Simulation summary

## Au4AgCu (space group C2/m)
r2SCAN meta-GGA results
ΔE_f: 0.0 eV/atom

## Ir5MoSc2B2 (space group P4/mbm)
r2SCAN meta-GGA results
ΔE_f: -0.7 eV/atom

## BiBa5I5 (space group C2/m)
r2SCAN+rVV10 results
ΔE_f: -1.7 eV/atom

## Ba2PuO5(OH) (space group P1)
r2SCAN+U results
ΔE_f: -2.6 eV/atom

## Pt4MgSr2As3 (space group P-4m2)
r2SCAN meta-GGA results
ΔE_f: -0.9 eV/atom

## CuAg2SrF6 (space group P2_1/c)
r2SCAN meta-GGA results
ΔE_f: -2.2 eV/atom

## Li4RbCsSb2 (space group Pmm2)
r2SCAN+rVV10 results
ΔE_f: -0.7 eV/atom

## Sn2Pt6B (space group C2/m)
r2SCAN meta-GGA results
ΔE_f: -0.3 eV/atom

## Pd5SrAs3 (space group Cmcm)
r2SCAN meta-GGA results
ΔE_f: -0.6 eV/atom

## Ni3Si2 (space group Cmcm)
r2SCAN meta-GGA results
ΔE_f: -0.5 eV/atom
observed: Ni3Si2 (orthorhombic, Cmc21): formation enthalpy -224 kJ/mol (298 K)

## Ni2InSnO6 (space group R3)
r2SCAN+U results
ΔE_f: -1.5 eV/atom

## Ba2B10O17 (space group P-1)
r2SCAN meta-GGA results
ΔE_f: -2.8 eV/atom

## B2O3 (space group C2/m)
r2SCAN+rVV10 results
ΔE_f: -2.5 eV/atom
observed: B2O3 (phase not stated): formation enthalpy -302 kcal/mol, or -2.619 eV/atom (298 K, crystalline)

## Sn2SrSe4 (space group I222)
r2SCAN+rVV10 results
ΔE_f: -0.9 eV/atom

## AgPd14Mn (space group P4/mmm)
r2SCAN meta-GGA results
ΔE_f: -0.1 eV/atom

## MgAu4Zn2Sn (space group R-3m)
r2SCAN meta-GGA results
ΔE_f: -0.2 eV/atom

## SnIrGe (space group F-43m)
r2SCAN meta-GGA results
ΔE_f: -0.2 eV/atom

## Cs3NaO8 (space group I-42m)
r2SCAN meta-GGA results
ΔE_f: -0.9 eV/atom

## Pd8V2Zr (space group C2/m)
r2SCAN meta-GGA results
ΔE_f: -0.4 eV/atom

## AuAgPd6 (space group P4/mmm)
r2SCAN meta-GGA results
ΔE_f: 0.0 eV/atom

## OsTlLiCl6 (space group P-31c)
r2SCAN+rVV10 results
ΔE_f: -1.1 eV/atom

## La6GeS4 (space group Cmcm)
r2SCAN+rVV10 results
ΔE_f: -2.0 eV/atom

## AuLaSrSe3 (space group Pnma)
r2SCAN+rVV10 results
ΔE_f: -1.7 eV/atom

## Ir2RuMg (space group P4/mmm)
r2SCAN meta-GGA results
ΔE_f: -0.2 eV/atom

## PtTaSe5 (space group Cmcm)
r2SCAN+rVV10 results
ΔE_f: -0.6 eV/atom

## Co3CrTa2 (space group R-3m)
r2SCAN meta-GGA results
ΔE_f: -0.1 eV/atom

## MnNaK2O4 (space group Fddd)
r2SCAN+U results
ΔE_f: -1.8 eV/atom

## VTe2 (space group R-3m)
r2SCAN+rVV10 results
ΔE_f: -0.4 eV/atom

## RuNaKCl6 (space group P-31c)
r2SCAN+rVV10 results
ΔE_f: -1.4 eV/atom

## ZnV2O10P2 (space group Fdd2)
r2SCAN+U results
ΔE_f: -2.4 eV/atom

## Y2CoRuGa (space group Imm2)
r2SCAN meta-GGA results
ΔE_f: -0.4 eV/atom

## MnAgYCl6 (space group P-31c)
r2SCAN+U+rVV10 results
ΔE_f: -1.8 eV/atom